Computed values

With PBEsol, we obtain for the (001) surface of Mo in Pm-3n (5.6 Å film) a work function of 4.18 eV. Measurements on Mo (bcc, Im-3m) find a work function of 4.53 eV (single crystal, (001) face).

Calculations on the (11-20) facet of SnIn in P-6m2 (slab thickness = 9.7 Å) with HSE06 yield a work function of 4.00 eV.

Calculations on a (100)-oriented slab of GaPd2Y (approximately 7 Å thick, with Al on the outermost Ga sites) with PBEsol yield a work function of 4.38 eV.

With PBEsol, we obtain for the (101) surface of Ti3Sb in I4/mcm (11.6 Å film) a work function of 3.69 eV.